When the (100) face of RbSn (space group I41/acd) is calculated with r2SCAN, the E_surf is 0.23 J/m². When the (100) face of AuNa7O12Si4 (space group P1) is calculated with r2SCAN, the E_surf is 0.42 J/m². When the (101) face of SnWO4 (tin(II) tungstate) (space group Pnma) is calculated with r2SCAN, the E_surf is 0.12 J/m². When the (210) face of BaInLaO5Sr (space group Pnma) is calculated with r2SCAN, the E_surf is 0.85 J/m². When the (110) face of BCoNi (space group P4/mbm) is calculated with r2SCAN, the E_surf is 2.78 J/m². We ran r2SCAN on the (11-20) face of C13Ti3W10 (space group P-6) and found that its E_surf is 3.05 J/m². When the (02-21) face of N3TaTh (space group R3c) is calculated with r2SCAN, the E_surf is 1.82 J/m². When the (11-20) face of GaGeIrPtTa2 (space group R3m) is calculated with r2SCAN, the E_surf is 2.56 J/m². We ran r2SCAN on the (11-20) face of Al6Ni3Ru2 (space group P-3m1) (no spin) and found that its E_surf is 2.08 J/m². We ran r²SCAN+D4 on the (0001) surface of LaBr2 (space group P-3m1) and found that its E_surf is 0.08 J/m². When the (110) surface of Fe3Ge (space group Pm-3m) is calculated with r2SCAN, the E_surf is 2.06 J/m². When the (102) face of AlGePt14 (space group P4/mmm) is calculated with r2SCAN, the E_surf is 1.69 J/m². When the (100) face of AcGe3Os (space group Pm-3n) (another cut) is calculated with r2SCAN, the E_surf is 1.01 J/m². When the (131) surface of Hf2WC3 (space group C2/m) is calculated with r2SCAN, the E_surf is 1.61 J/m². We ran r2SCAN on the (01-1) face of Cu3Gd12O24Y (space group P-1) (remark: may be polar) and found that its E_surf is 1.03 J/m². When the (210) face of wurtzite-derived zinc silicon nitride is calculated with r2SCAN, the E_surf is 2.23 J/m².